Au1 Cu1 In4 Sn4 (space group C2) was studied in PBEsol, where its formation energy from the elements equals -0.07 eV per atom.
Hf1 Ta1 (space group R-3m) was studied in LDA, where its formation energy from the elements equals 0.23 eV per atom.
ordered GeSe0.75S0.25 (space group Pc) was studied in PET-MAD-S 1.6 (machine-learned potential) (remark: doubtful: it includes the strain energy of another functional's geometry), where its formation energy from the elements equals -0.19 eV per atom.
NiAgPt2 (space group P4/mmm) was studied in rSCAN (remark: doubtful: it includes the strain energy of another functional's geometry), where its formation energy from the elements equals 0.05 eV per atom.